At the r2SCAN level, hexagonal Ta$_{7}$NdO$_{19}$ (#188) shows an average volume of neodymium atoms by Bader partitioning of 17.1 Å^3, an average volume of tantalum atoms by Bader partitioning of 8.9 Å^3 and an average volume of oxygen atoms by Bader partitioning of 13.2 Å^3. According to r2SCAN, wurtzite-stannite MnCu$_{2}$SiSe$_{4}$ has an average Bader charge of Cu of 0.42 e, an average Bader charge of Mn of 1.13 e, an average Bader charge of Si of 2.11 e and an average Bader charge of Se of -1.02 e. At the r2SCAN level, 27H-SiC shows a hole effective mass m$_{h}$* in the (001) plane of 1.3 mₑ and a m$_{h}$* along c of 7.4 mₑ. In the lab, SiC (6H, P63mc) shows a hole mass of 0.66 m_e (in the basal plane) and a hole mass of 1.85 m_e (along c). At the r2SCAN level, orthorhombic NiMgSi$_{2}$ (#63) shows an absorptive part ε$_{2}$ of the interband dielectric function averaged from 800 to 2500 nm of 25.